We ran r2SCAN+rVV10 on I4/mmm Bi2O2Te(103) on R-3 Ba2BiSbO6(11-20) and found that its W_sep is 0.778 J m-2, its minimum atom–atom distance between film and substrate is 2.28 Å and its interface dipole (ID) is 0.688 eV. When the PbTe (110) [Fm3̄m]/ZnSnP₂ (110) [I4̄2d] heterojunction is calculated with r2SCAN+rVV10 with HSE06 band edges, the barrier height for holes going from PbTe to ZnSnP₂ is 0.0398 eV and the barrier height for electrons going from ZnSnP₂ to PbTe is -1.29 eV.